{"compound": "CaYCu2Ga4", "space_group": "Amm2", "method": "r2SCAN+D3(BJ)-ATM", "electronic density of states near the Fermi level (within about 0.2 eV) [states/eV per atom]": 0.257}
{"compound": "Y3AlO", "space_group": "Pm-3m", "system": "neutral antisite Al on the Y sublattice, pure-element reservoirs, 40-atom supercell", "method": "SCAN", "remark": "doubtful: it includes the strain energy of another functional's geometry", "formation enthalpy [eV]": 1.74}
{"compound": "Sc4RhGa3", "space_group": "P4/mmm", "method": "HSEsol", "electronic density of states near the Fermi level (within about 0.2 eV) [states/eV per atom]": 0.342}
{"compound": "Cs2MnSe2", "space_group": "Ibam", "system": "neutral F in an interstitial position, 30-site supercell", "method": "HSE06", "remark": "not the ground state", "theoretical largest energy gap near the Fermi level [eV]": 1.982, "theoretical HOMO-LUMO energy gap ΔE_HL [eV]": 0.697, "net spin magnetization integrated over the cell [Bohr magnetons]": 29, "largest local magnetic moment (spin contribution) [Bohr magnetons]": 4.474}
{"compound": "K2CdGeSe4", "space_group": "I-42m", "system": "(100) surface, 7.9 Å film", "method": "HSE06", "mean nearest-neighbor separation [Å]": 2.649, "film thickness t from the outermost nuclear positions [Å]": 6.839, "closest atom–atom distance [Å]": 2.370}
{"compound": "Ta10Ge7", "space_group": "P-31m", "method": "r²SCAN", "cell length a [Å]": 7.754, "length of lattice vector c [Å]": 5.384}
{"compound": "europium oxybromide (EuOBr)", "space_group": "P4/nmm", "system": "(100)-oriented surface, 9.9 Å thick", "method": "GGA-PBEsol", "mean nearest-neighbor separation [Å]": 2.491, "film thickness t from the outermost nuclear positions [Å]": 7.863, "closest atom–atom distance [Å]": 2.140}
{"compound": "Sn3P4", "space_group": "R-3m", "system": "neutral antisite P on the Sn sublattice (3-fold site), 28-site supercell", "method": "MS-B86bl", "electronic density of states near the Fermi level (within about 0.4 eV) [states/eV per atom]": 0.250}
{"compound": "Y2IrNi3Ga4", "space_group": "C222", "system": "Co substituting for Ni (4-fold site), 1 in 9", "method": "HSE06", "electronic density of states near the Fermi level (within about 0.4 eV) [states/eV per atom]": 0.439}
{"compound": "Ti2VMo2", "system": "thin film exposing the (0001) face, thickness t ≈ 14 Å (ordered-cell indices)", "method": "TM", "electronic density of states near the Fermi level (within about 0.2 eV) [states/eV per atom]": 1.221}
{"compound": "ScMo2AlIn3", "space_group": "Fmm2", "method": "MACE-MPA-0 (machine-learned potential)", "E_f [eV/atom]": -0.01}
{"compound": "Cu3Ag3O2", "space_group": "P1", "method": "r²SCAN", "mass density [g cm⁻³]": 8.720, "mean nearest-neighbor separation [Å]": 2.107, "cell length a [Å]": 4.722, "unit cell dimension b [Å]": 4.965, "length of lattice vector c [Å]": 5.054, "mean Ag–neighbor distance (2 nearest neighbors) [Å]": 2.380}
{"compound": "Rb2VAs2", "space_group": "Ibam", "system": "Bi-on-vanadium substitution, 1 out of 6", "method": "HSE06", "remark": "doubtful", "theoretical largest energy gap near the Fermi level [eV]": 0.508}
{"compound": "LaCoZn", "space_group": "P-62m", "system": "(10-10)-oriented surface, 12.1 Å thick", "method": "r2SCAN+rVV10", "WF [eV]": 2.88}
{"compound": "Ba2LaRuO6", "space_group": "Fm-3m", "method": "GGA-PBEsol", "remark": "not the ground state", "magnetization M [μB/atom]": 0.30}
{"compound": "Cd2ZnS2Te", "space_group": "Imm2", "method": "HSE06", "theoretical direct gap E_g,dir [eV]": 1.419}